Within PBEsol, orthorhombic CoGe$_2$ [Cmce] is found to have a bulk modulus K of 147 GPa. monoclinic La$_4$AgO$_7$ [C2/m] was studied in r2SCAN+rVV10, where its bulk modulus K equals 124 GPa. PtCdSi [P4/nmm] was studied in r2SCAN, where its bulk modulus K equals 123 GPa. Within r2SCAN+rVV10, monoclinic ordered SnTe$_{0.75}$Se$_{0.25}$ [P2/c] is found to have a bulk modulus K of 41 GPa. Within r2SCAN, Be2SnSiP4 [I-4] is found to have a bulk modulus K of 88 GPa. hexagonal Sc$_3$PdAl$_3$Ge$_2$ [P$\bar{6}$2m] was studied in r2SCAN+rVV10, where its bulk modulus K equals 111 GPa. Within r2SCAN+rVV10, orthorhombic Al$_2$SnO$_5$ [Cmcm] is found to have a bulk modulus K of 190 GPa. Within r2SCAN, orthorhombic CaRh$_2$B$_2$ [Fddd] is found to have a bulk modulus K of 162 GPa. Within r2SCAN, monoclinic ordered Zr$_{0.9375}$Ti$_{0.0625}$Si [Cm] is found to have a bulk modulus K of 149 GPa. Within r2SCAN, monoclinic Co$_3$Ir$_5$ [C2/c] is found to have a bulk modulus K of 295 GPa. orthorhombic Ba$_2$GaGe [Amm2] was studied in r2SCAN+rVV10, where its bulk modulus K equals 30 GPa. Within r2SCAN, rhombohedral V$_3$Fe$_4$Ga [R$\bar{3}$m] is found to have a bulk modulus K of 131 GPa.